Task: estimate the r²SCAN+rVV10 result for C₁₂H₁₂CrO₆ (space group R3c, no. 161).
Answer: in-plane (ab) electron effective mass 31 m_0 and electron effective mass along c 4.6 m_0

Task: estimate the r2SCAN result for Ca₂Au₃Zn₄Ga (space group P4̄m2, no. 115).
Answer: volume-normalized absorption cross section of a small nanosphere in water (400–700 nm) 22 μm²/μm³ and volume-normalized absorption cross section of a small nanosphere in water (700–1350 nm) 3.3 μm²/μm³

Q: What does HSE06 give for (NO₂)ClO₄ (space group C2/c, no. 15)?
A: The theoretical Eg (direct) is 3.87 eV and the theoretical fundamental gap including spin–orbit effects is 3.85 eV.

Q: What does r2SCAN give for the 193Ir Mössbauer spectrum of TiTaFeIr (space group F-43m)?
A: The Ir Mössbauer isomer shift with respect to iridium metal is 2.24 mm/s and the QS(Ir) is 0.00 mm/s.